{"formula": "CaHfIrGa", "sg": "F-43m", "xc": "r2SCAN meta-GGA", "V/N [Å³ per atom]": 18}
{"formula": "GaSn2Sb (gallium tin antimonide)", "sg": "I-42d", "case": "(110) surface, 6.7-Å-thick slab", "xc": "MS-B86bl", "remark": "doubtful: it includes the strain energy of another functional's geometry", "specific surface energy [J/m^2]": 0.5}
{"formula": "intermetallic LaPtGa2 (001) surface", "sg": "Cmcm", "case": "8.6-Å-thick slab", "xc": "optB88-vdW", "calculated band-gap energy [eV]": 0.0}
{"formula": "MgCdS2 (magnesium cadmium sulfide)", "sg": "P-4m2", "case": "(100) surface, 18.3-Å-thick slab", "xc": "HSE06 hybrid DFT", "calculated Eg (direct) [eV]": 3.066}
{"formula": "bismuth sulfide bromide", "sg": "P21/m", "case": "2D slab, layer count 1", "xc": "HSE06+D3", "cleaving energy [J/m^2]": 0.2}
{"formula": "MoZn3", "sg": "P63/mmc", "case": "(0001) surface, 15.5 Å film", "xc": "HSEsol", "calculated band-gap energy [eV]": 0.0}
{"formula": "vanadium disilicide", "sg": "I4/mmm", "xc": "DFT-LDA", "DOS within ~0.4 eV of EF [states/eV per atom]": 0.432}
{"formula": "S5 Te3 Zn8", "sg": "Cm", "xc": "HSE06 hybrid DFT", "lattice constant a [angstrom]": 27.27, "lattice parameter b [angstrom]": 4.031, "length of lattice vector c [angstrom]": 6.969}
{"formula": "Zr3FeAl3Si2", "sg": "P-62m", "case": "(10-10) surface, 5.7 Å film", "xc": "PBEsol+DMFT", "largest persistent d-electron local moment in the paramagnet [Bohr magnetons]": 0.227, "maximum instantaneous local moment of a d shell [Bohr magnetons]": 1.698, "ratio of the quasiparticle effective mass to the band mass": 1.086}
{"formula": "intermetallic Pt4Ni5", "sg": "C2/m", "xc": "SevenNet-l3i5 (machine-learned potential)", "bulk elastic modulus [GPa]": 222}
{"formula": "Ag2Cu2TeO6", "case": "(010) film, about 9 Å thick (on the ordered crystal's own axes)", "xc": "BEEF-vdW", "remark": "not the ground state", "total magnetic moment per atom [μB/atom]": 0.2}
{"formula": "δ-AuSn", "case": "substitutional vanadium impurity at the Au site, 1-in-16 replacement", "xc": "MACE-MPA-0 (machine-learned potential)", "ΔE_sub [eV]": 0.9}
{"formula": "Cs4Sn2Br3ClI4", "sg": "C2/m", "xc": "GGA-PBEsol", "V/N [Å³ per atom]": 44}
{"formula": "intermetallic Mg2La8In (001) surface", "sg": "C2/m", "case": "7.6-Å-thick slab", "xc": "GGA-PBEsol", "workfunction [eV]": 3.0}
{"formula": "Hf4CoAg", "sg": "P4/mmm", "case": "Au substituting for Ag, 1 in 4", "xc": "PBEsol+DMFT", "largest persistent d-electron local moment in the paramagnet [Bohr magnetons]": 0.530, "maximum instantaneous local moment of a d shell [Bohr magnetons]": 1.509}
{"formula": "BaAsP2", "sg": "P-1", "xc": "GGA-PBEsol", "formation energy per atom [eV per atom]": -0.7}